First-principles data

Within LAK on r2SCAN geometries, an In atom (bonded to 5 O; to 6 O without the defect; 2.50 Å from the defect) at an O vacancy holding one H (charge +1; as H on metal; the missing O was bonded to 1 In and 2 Ga; nearest metals Ga at 1.6 Å, Ga at 2.0 Å, In at 2.5 Å, Ga at 3.3 Å and Ga at 3.6 Å) in In-Ga-O in the amorphous phase (In:Ga at. ratio 1:5) (remark: such values missed their lab check, which had only other elements; a learned potential made the glass; the sign means little, as η is near 1) is found to have a C_Q (e²qQ/h) of ¹¹⁵In of -281 MHz.

An In atom (bonded to 6 O; to 5 O without the defect; 3.95 Å from the defect) at an O vacancy with one H 4.1 Å away (charge +1; as H on metal; the missing O was bonded to 4 In; the metals nearest to the vacant site are In at 2.2 Å, In at 2.3 Å, In at 2.5 Å, In at 2.7 Å and Zn at 2.9 Å) in In-Zn-O in the amorphous phase (In:Zn at. ratio 5:1) was studied in DFT (r2SCAN) (remark: such values missed their lab check, which had only other elements; a learned potential made the glass), where its C_Q (e²qQ/h) of ¹¹⁵In equals 252 MHz and its ηQ equals 0.20.

Within LAK on r2SCAN geometries, an In atom (bonded to 5 O; 3.51 Å from the defect) at two interstitial H from a split H2 (charge 0; as one H on metal and a hydroxyl; the metals nearest to either H are In at 1.8 Å, Ga at 2.6 Å, In at 2.7 Å, In at 2.7 Å and In at 2.8 Å) in amorphous In-Ga oxide (In:Ga = 2:1) (remark: such values missed their lab check, which had only other elements; a learned potential made the glass) is found to have a C_Q (e²qQ/h) of ¹¹⁵In of 198 MHz.

Within HSE06 on r2SCAN geometries, an In atom (bonded to 5 O; 2.48 Å from the defect) at an O vacancy holding one H (charge -1; as H on metal; the missing O was bonded to 2 In and 2 Zn; nearest metals Zn at 2.1 Å, Zn at 2.2 Å, In at 2.5 Å, In at 2.5 Å and In at 3.2 Å) in In-Zn-O in the amorphous phase (In:Zn at. ratio 2:1) (remark: such values missed their lab check, which had only other elements; a learned potential made the glass; the structure isn't a minimum in HSE06; it may ionize in a larger cell; metals trap two of the electrons, and in HSE06 such forms are almost never as stable as charge +1; includes a lasting rearrangement of the glass) is found to have a C_Q (e²qQ/h) of ¹¹⁵In of 424 MHz.

An In atom (bonded to 5 O; 3.91 Å from the defect) at interstitial H (charge -1; as H on metal; nearest metals Ga at 1.6 Å, Zn at 1.8 Å, Ga at 2.9 Å, Ga at 3.2 Å and In at 3.4 Å) in amorphous In-Ga-Zn oxide (In:Ga:Zn = 3:2:1) was studied in HSE06 on r2SCAN geometries (remark: such values missed their lab check, which had only other elements; a learned potential made the glass; usually not the lowest form at this charge), where its C_Q (e²qQ/h) of ¹¹⁵In equals 216 MHz.

Within DFT (r2SCAN), an In atom (bonded to 4 O and 1 H; to 5 O without the defect; 1.96 Å from the defect) at interstitial H (charge -1; as H on metal; nearest metals Zn at 1.8 Å, In at 2.0 Å, Zn at 2.0 Å, Ga at 3.1 Å and Zn at 3.6 Å) in amorphous mixed oxide of indium, gallium and zinc in the atomic proportions 1:3:2 (remark: such values missed their lab check, which had only other elements; a learned potential made the glass; usually not the lowest form at this charge; includes a lasting rearrangement of the glass) is found to have a C_Q (e²qQ/h) of ¹¹⁵In of 286 MHz and a ηQ of 0.88.

Within r2SCAN with semicore states, an In atom (bonded to 5 O at 2.05 to 2.52 Å) in amorphous mixed oxide of indium, gallium and zinc in the atomic proportions 2:1:3 (defect-free, quenched sample 5) (remark: such values missed their lab check, which had only other elements; a learned potential made the glass; the sign means little, as η is near 1) is found to have a C_Q (e²qQ/h) of ¹¹⁵In of 217 MHz.

An In atom (bonded to 5 O at 2.09 to 2.24 Å) in amorphous In-Ga-Zn oxide (In:Ga:Zn = 2:3:1) (defect-free, quenched sample 8) was studied in LAK on r2SCAN geometries (remark: such values missed their lab check, which had only other elements; a learned potential made the glass), where its C_Q (e²qQ/h) of ¹¹⁵In equals 166 MHz.

Within DFT (r2SCAN), an In atom (bonded to 5 O and 1 H; to 6 O without the defect; 2.14 Å from the defect) at an O vacancy holding one H (charge -1; as H on metal; the missing O was bonded to 3 In and 1 Ga; nearest metals Ga at 1.5 Å, In at 2.4 Å, In at 2.4 Å, In at 2.5 Å and Ga at 3.6 Å) in In-Ga-O in the amorphous phase (In:Ga at. ratio 1:1) (remark: such values missed their lab check, which had only other elements; a learned potential made the glass; it may ionize in a larger cell; metals trap two of the electrons, and in HSE06 such forms are almost never as stable as charge +1) is found to have a C_Q (e²qQ/h) of ¹¹⁵In of -461 MHz and a ηQ of 0.20.

Within DFT (r2SCAN), an In atom (bonded to 6 O; 3.01 Å from the defect) at an O vacancy holding two H (charge +2; as one H on metal and a hydroxyl; the missing O was bonded to 2 In and 2 Ga; nearest metals Ga at 1.8 Å, In at 2.4 Å, Ga at 2.4 Å, In at 2.4 Å and Ga at 3.4 Å) in In-Ga-O in the amorphous phase (In:Ga at. ratio 3:1) (remark: such values missed their lab check, which had only other elements; a learned potential made the glass; the sign means little, as η is near 1) is found to have a C_Q (e²qQ/h) of ¹¹⁵In of 341 MHz and a ηQ of 0.98.

An In atom (bonded to 5 O; 2.55 Å from the defect) at interstitial H (charge -1; as a hydroxyl; nearest metals Ga at 2.4 Å, Zn at 2.4 Å, In at 2.5 Å, In at 2.8 Å and Ga at 3.3 Å) in a-InGaZnO4 model prepared by cooling at 3 K/ps was studied in DFT (r2SCAN) (remark: such values missed their lab check, which had only other elements; a learned potential made the glass; it may ionize in a larger cell; metals trap two of the electrons, and in HSE06 such forms are almost never as stable as charge +1; includes a lasting rearrangement of the glass), where its C_Q (e²qQ/h) of ¹¹⁵In equals -195 MHz and its ηQ equals 0.50.

An In atom (bonded to 6 O; 3.32 Å from the defect) at interstitial H (charge -1; as H on metal; nearest metals Zn at 1.7 Å, In at 1.9 Å, Zn at 2.6 Å, In at 3.2 Å and In at 3.3 Å) in amorphous mixed oxide of indium, gallium and zinc in the atomic proportions 5:1:3 was studied in LAK on r2SCAN geometries (remark: such values missed their lab check, which had only other elements; a learned potential made the glass; usually not the lowest form at this charge; includes a lasting rearrangement of the glass), where its C_Q (e²qQ/h) of ¹¹⁵In equals -144 MHz.

An In atom (neighbours O at 2.11, 2.11, 2.14, 2.15 and 2.28 Å; nearest metal Zn at 3.05 Å; 2.43 Å from the defect) at an O vacancy (charge +2; the missing O was bonded to 2 In and 2 Zn; nearest metals In at 2.4 Å, In at 2.4 Å, Zn at 2.5 Å, Zn at 2.5 Å and Zn at 2.8 Å) in amorphous In-Zn oxide (In:Zn = 1:2) was studied in LAK on r2SCAN geometries (remark: such values missed their lab check, which had only other elements; a learned potential made the glass; includes a lasting rearrangement of the glass), where its C_Q (e²qQ/h) of ¹¹⁵In equals 307 MHz and its ηQ equals 0.10.

An In atom (bonded to 5 O at 2.09 to 2.26 Å) in amorphous mixed oxide of indium, gallium and zinc in the atomic proportions 10:1:1 (defect-free, quenched sample 7) was studied in LAK on r2SCAN geometries (remark: such values missed their lab check, which had only other elements; a learned potential made the glass), where its C_Q (e²qQ/h) of ¹¹⁵In equals 197 MHz.

Within LAK on r2SCAN geometries, an In atom (bonded to 5 O at 2.04 to 2.30 Å) in amorphous mixed oxide of indium, gallium and zinc in the atomic proportions 2:1:2 (defect-free, quenched sample 5) (remark: such values missed their lab check, which had only other elements; a learned potential made the glass; the sign means little, as η is near 1) is found to have a C_Q (e²qQ/h) of ¹¹⁵In of -245 MHz.

An In atom (bonded to 5 O at 2.05 to 2.19 Å) in amorphous In-Ga-Zn oxide (In:Ga:Zn = 1:4:1) (defect-free, quenched sample 8) was studied in LAK on r2SCAN geometries (remark: such values missed their lab check, which had only other elements; a learned potential made the glass), where its C_Q (e²qQ/h) of ¹¹⁵In equals 197 MHz.